Calculated properties

r²SCAN predicts that the Hf₆In₂N (0001) surface (P3̄m1) (5.1 Å film) has a surface energy of 1.82 J/m².

GGA-PBEsol gives V₃MoGe₈ (Immm) a volume of 14.5 Å³ per atom.

GGA-PBEsol gives Ti₆Cu₄InPb₅ (Amm2) a density of states within about 0.4 eV of the Fermi level of 0.820 states/eV per atom.

GGA-PBEsol predicts that the point defect Geᵢ× in NaInGe (F4̄3m) (24-atom cell) has a density of states within about 0.4 eV of the Fermi level of 0.225 states/eV per atom.